[r2SCAN molecular dynamics] bare Cu(100), one impact of a neutral 25 eV Ar atom, incident along the normal, on a line that passes 0.95 Å from Cu at the top and 1.75 Å from Cu at the top, slab at 0 K, depths below the host's highest atom, negative above it (remark: one trajectory, not a mean): increase in potential energy at t = 1.2 fs = -0.03 eV, increase in potential energy at t = 7.1 fs = -0.02 eV, increase in potential energy at t = 13 fs = 0.16 eV, increase in potential energy at t = 19 fs = 1.17 eV, increase in potential energy at t = 25.3 fs = 6.78 eV, increase in potential energy at t = 29.9 fs = 11.96 eV